Task: estimate the RPBE on r2SCAN geometries result for Au on Mo's site in amorphous Mo2C (mean over sites) (remark: not checked against measurements; a learned potential made the glass; some hops end in hardly any well; sites were chosen for an easy hop of the host's atom).
Answer: ΔE‡ for the hop into a neighboring Mo vacancy 0.22 eV

Q: What does RPBE on r2SCAN geometries give for substitutional Zr on the Mo site in amorphous MoN (unweighted average over sites) (remark: not checked against measurements; a learned potential made the glass; the glass settled further at some sites; sites were chosen for an easy hop of the host's atom)?
A: The ΔE‡ for the hop into a neighboring Mo vacancy is 0.66 eV.